{"compound": "dried amorphous SiO2, with strained, exposed Si and 1.4 free OH per nm²", "system": "reaction [C2H6N]* + MoO2Cl2 → Cl* + [C2H6N]MoO2Cl at a full inhibitor layer of (dimethylamino)trimethylsilane (bound by SiMe3(NMe2) → SiC3H9* + C2H6N*; 0.7 per nm²), 1.45 nm² cell, gas at 10 Pa", "method": "transition-state theory on HSE06-D3(BJ)//r2SCAN+rVV10", "remark": "not checked against measurements; one patch of a glass that a learned potential made; the slab has a lower form; with estimated vibrations", "decadic logarithm of the rate coefficient in s⁻¹ for reaction out of the adsorbed state at 400 °C": -3.8}